DFT results

At the LDA level, the neutral molybdenum vacancy (next to 4 S and 2 Te) in monoclinic Mo4S3Se2Te3 (Pm) (24-atom host supercell, chemical potentials taken from the elemental phases) (remark: doubtful: it includes the strain energy of another functional's geometry) shows a formation energy of 4.94 eV.
At the MACE-MPA-0 (machine-learned potential) level, the neutral antimony vacancy in tetragonal GaAl3Sb4 (I-42m) (32-atom host supercell, chemical potentials taken from the elemental phases) shows a formation energy of 2.98 eV.
At the LDA level, a neutral Au vacancy in Ta3Au2 (I4/mmm) (25-atom cell, Ta-rich) (remark: doubtful: it includes the strain energy of another functional's geometry) shows a formation energy of 1.87 eV.
At the PBEsol+D3 level, a neutral Zn vacancy (site 1 of 6) in MgZn6O7 (R3m) (42-atom cell, from the pure elements) (remark: doubtful: it includes the strain energy of another functional's geometry) shows a formation energy of 6.30 eV.
According to HSE06, a neutral indium-on-palladium antisite defect (14-fold site) in rhombohedral CaPd4In2Sn (R-3m) (32-atom host supercell, chemical potentials taken from the elemental phases) (remark: doubtful: it includes the strain energy of another functional's geometry) has a formation energy of 2.21 eV.
According to PBEsol, a neutral Mg vacancy in Mg2Y3CrS8 (R-3m) (28-atom cell, from the pure elements) has a formation energy of 4.46 eV.
At the r²SCAN level, the neutral strontium vacancy in tetragonal Sr2Zn4AlGe3 (P-4m2) (30-atom host supercell, chemical potentials taken from the elemental phases) shows a formation energy of 3.12 eV.
According to HSE06, a neutral germanium-on-ruthenium antisite defect in tetragonal YbRu2Ge2 (I4/mmm) (25-atom host supercell, chemical potentials taken from the elemental phases) (remark: doubtful: it includes the strain energy of another functional's geometry) has a formation energy of 1.79 eV.
At the r²SCAN level, the neutral palladium vacancy (site 3 of 4) in tetragonal V2Pd9Bi (P4/mmm) (24-atom host supercell, chemical potentials taken from the elemental phases) (remark: doubtful: it includes the strain energy of another functional's geometry) shows a formation energy of 1.43 eV.
At the r²SCAN level, a neutral Ga vacancy in Sc3GaO6 (Cmc21) (40-atom cell, from the pure elements) shows a formation energy of 8.68 eV.
According to r2SCAN+D3(BJ)-ATM, the neutral aluminum vacancy (site 1 of 2) in monoclinic In5GaAl2As8 (Pm) (32-atom host supercell, chemical potentials taken from the elemental phases) (remark: doubtful: it includes the strain energy of another functional's geometry) has a formation energy of 4.23 eV.
According to LDA, a neutral Hf-on-Ga antisite in HfCo2Ga (Fm-3m) (32-atom cell, from the pure elements) (remark: doubtful) has a formation energy of 1.12 eV.
At the HSE06 level, the neutral lithium vacancy (12-fold site) in orthorhombic Li7AuN2 (Cmmm) (40-atom host supercell, chemical potentials taken from the elemental phases) (remark: doubtful: it includes the strain energy of another functional's geometry) shows a formation energy of 2.92 eV.
According to PET-OMat-S (machine-learned potential), a neutral Ta vacancy (site 1 of 3) in Ta3MoAs3P (Cm) (24-atom cell, from the pure elements) has a formation energy of 2.15 eV.
At the MACE-MPA-0 (machine-learned potential) level, a neutral hafnium-on-platinum antisite defect (site 1 of 2) in trigonal HfPt4Se10 (P-3m1) (45-atom host supercell, chemical potentials taken from the elemental phases) (remark: doubtful: it includes the strain energy of another functional's geometry) shows a formation energy of -1.80 eV.
According to r2SCAN+D3(BJ), the neutral sulfur vacancy (site 2 of 3) in rhombohedral Pt2S3 (R-3m) (S-rich environment, 30 atoms per supercell) has a formation energy of 2.25 eV.